RhRu7 intermetallic [Fm-3m, cubic] was studied in r2SCAN+rVV10, where its mean density of states in a window of roughly ±0.2 eV centred on EF equals 0.964 states/eV per atom.

La4AsP2Se [P2/m] was studied in HSE, where its mean density of states in a window of roughly ±0.2 eV centred on EF equals 0.233 states/eV per atom, its Voigt–Reuss–Hill shear modulus equals 46.66 GPa, its E_Hill equals 116.1 GPa, its Poisson's ratio (Hill) equals 0.244, its longitudinal wave velocity of the polycrystalline aggregate equals 4.921 km/s and its S-wave velocity of the polycrystalline material equals 2.863 km/s.

Ca5PdCd4 intermetallic [P4/mmm, tetragonal] was studied in LDA (remark: doubtful: the k-mesh, or the interpolation on it, may be too coarse), where its mean density of states in a window of roughly ±0.2 eV centred on EF equals 0.661 states/eV per atom.

Within LDA, Nb5WCo4 intermetallic [P4/mmm, tetragonal] is found to have a mean density of states in a window of roughly ±0.2 eV centred on EF of 1.117 states/eV per atom.

La2Au3Al4Ge [P-4m2] was studied in HSE12+SOC, where its mean density of states in a window of roughly ±0.2 eV centred on EF equals 0.290 states/eV per atom.

Within MS0, barium magnesium lead oxide (Ba6MgPbO2) [Fm-3m, cubic] ((001) plane strained biaxially by -1%) is found to have a mean density of states in a window of roughly ±0.2 eV centred on EF of 0.879 states/eV per atom.

Within r²SCAN, YGaGe [P63/mmc] (on the lattice of YSiGe) (remark: doubtful) is found to have a mean density of states in a window of roughly ±0.2 eV centred on EF of 0.282 states/eV per atom.

Ta2NbIr3Ga3 intermetallic [Amm2, orthorhombic] was studied in GGA-PBEsol, where its mean density of states in a window of roughly ±0.2 eV centred on EF equals 0.373 states/eV per atom.

ytterbium nickel arsenide (YbNi2As2) [I4/mmm, tetragonal] ((100) plane strained biaxially by +2%) was studied in LDA, where its mean density of states in a window of roughly ±0.2 eV centred on EF equals 0.535 states/eV per atom.

Within SOGGA, Rb2NbBr4I2 [I4/mmm, tetragonal] is found to have a mean density of states in a window of roughly ±0.2 eV centred on EF of 0.938 states/eV per atom.

CoPtPdCu intermetallic [F-43m, cubic] was studied in r2SCAN+rVV10, where its mean density of states in a window of roughly ±0.2 eV centred on EF equals 0.671 states/eV per atom, its mean magnitude of the group velocity on the Fermi surface equals 3.311 10⁵ m/s, its spin polarization ratio near the Fermi energy equals -74.33 % and its largest local spin magnetic moment μ_spin equals 2.308 μ_B.

ordered Cd0.2Zn0.8Se [I4/mmm, tetragonal] was studied in GAM, where its mean density of states in a window of roughly ±0.2 eV centred on EF equals 0.307 states/eV per atom.

Within GGA-PBEsol, SrLa2Cu3Ag3 intermetallic [P-62m, hexagonal] (uniaxial strain ∥ [11-20]: -0.8%) is found to have a mean density of states in a window of roughly ±0.2 eV centred on EF of 0.641 states/eV per atom, an E_strained − E_unstrained of 0.178 meV/atom and a uniaxial stress σ (positive in tension) of -0.360 GPa.

Within GGA-PBEsol, cadmium oxide [Fm-3m, cubic] ((110) plane strained biaxially by +1%) is found to have a mean density of states in a window of roughly ±0.2 eV centred on EF of 0.237 states/eV per atom, a mean magnitude of the group velocity on the Fermi surface of 2.247 10⁵ m/s, an E_strained − E_unstrained of 1.489 meV/atom and a mean biaxial stress (tension positive) of 1.958 GPa.

CoCuAl4 [C2/m] was studied in BEEF-vdW, where its mean density of states in a window of roughly ±0.2 eV centred on EF equals 0.331 states/eV per atom.

Within vdW-DF2, Ir2NiCu2Al5 intermetallic [Cm, monoclinic] (in the unit cell of Co2NiCu2Al5) is found to have a mean density of states in a window of roughly ±0.2 eV centred on EF of 0.354 states/eV per atom.